First-principles data

With DFT-r2SCAN, we obtain for Si$_{5}$As$_{2}$P$_{2}$H$_{8}$ in No. 5 a formation enthalpy of -0.05 eV/atom.
With r2SCAN+rVV10, we obtain for half-Heusler LiMgBi a mass density of 5.22 g/cm^3, an E$_{compound}$ − E$_{competing}$ phases of 178 meV atom⁻¹ and an energy of cohesion of 2.34 eV/atom.
Calculations on distorted inverse spinel LiCuVO$_{4}$ (element: Li) with r2SCAN+U yield a hull distance of the fully Li-depleted structure of 76 meV atom⁻¹.
In the lab, K2SnBr6 (phase not stated) shows a density of 3.783 g/cm³. Calculations on vacancy-ordered double perovskite K$_{2}$SnBr$_{6}$ in No. 225 with DFT-r2SCAN yield a mass density of 3.72 g/cm^3, an E$_{compound}$ − E$_{competing}$ phases of 16 meV atom⁻¹ and an energy of cohesion of 2.79 eV/atom.
Calculations on tetragonal RbCrF$_{3}$ perovskite with DFT-r2SCAN yield a formation enthalpy of -2.89 eV/atom.
Calculations on KBiClF$_{6}$ in No. 8 (start: HSE06) with derived from G0W0@HSE06 yield a one-shot GW bandgap correction ΔE$_{g}$ on top of HSE06 of 3.34 eV.
With DFT-r2SCAN, we obtain for Y$_{2}$Ru$_{3}$Ge$_{5}$ in No. 72 a mass density of 8.00 g/cm^3, an E$_{compound}$ − E$_{competing}$ phases of -38 meV atom⁻¹, an energy of cohesion of 5.33 eV/atom and a DOS at the Fermi level of 0.15 per eV per atom.
Calculations on Cu$_{3}$TiS$_{3}$I in No. 160 with DFT-PBE yield a mass density of 4.21 g/cm^3, an E$_{compound}$ − E$_{competing}$ phases of -13 meV atom⁻¹ and an energy of cohesion of 3.95 eV/atom.
With DFT-r2SCAN, we obtain for RuRh$_{4}$Ga$_{5}$ in No. 12 a reaction energy for loss of gallium as a solid of 1.03 eV/atom.
Calculations on CaCdSi$_{2}$O$_{6}$ in No. 15 with DFT-r2SCAN yield a formation enthalpy of -2.80 eV/atom.
With r2SCAN+rVV10, we obtain for CaCdSb$_{2}$ in No. 62 a mass density of 6.04 g/cm^3, an E$_{compound}$ − E$_{competing}$ phases of 19 meV atom⁻¹, an energy of cohesion of 2.91 eV/atom and a DOS at the Fermi level of 0.04 per eV per atom.
With DFT-PBE, we obtain for La$_{3}$Y$_{2}$NiPb$_{3}$ in No. 193 an average volume per atom of 30.2 Å3/atom.
Calculations on MnFeO2 in Pmc21 with r2SCAN+U yield a total magnetic moment per atom of 0.25 μ_B/atom.
Calculations on Cs$_{3}$(NO$_{2}$)$_{2}$(N$_{3}$) in No. 44 with DFT-HSE06 yield a formation enthalpy of -0.62 eV/atom.
With DFT-HSE06, we obtain for KTl3Br4 in Pm-3m a calculated electronic band gap of 2.67 eV.
Calculations on CrFeCoSi in No. 216 with DFT-r2SCAN yield an average volume per atom of 10.8 Å3/atom.